Au4CoIn2Sn [No. 25] by LDA (remark: doubtful: it includes the strain energy of another functional's geometry) => formation energy 0.03 eV/atom
SnSi5Ge6 [Pmm2], +1.5% uniaxial strain along [010] by LDA => energy relative to the unstrained cell 2.134 meV/atom, uniaxial stress, positive in tension 2.084 GPa
15R-zinc sulfide by HSEsol => calculated band gap 3.26 eV; vs observed: ZnS (β, F-43m): band gap = 3.6 eV (0 K)
PbH2GeO4 [No. 122] by r²SCAN => density 6.161 g/cm³, mean distance to the nearest neighbour 1.453 Å, lattice constant a 7.390 Å, lattice constant c 6.827 Å, mean distance from the Pb site to its 8 nearest neighbours 2.684 Å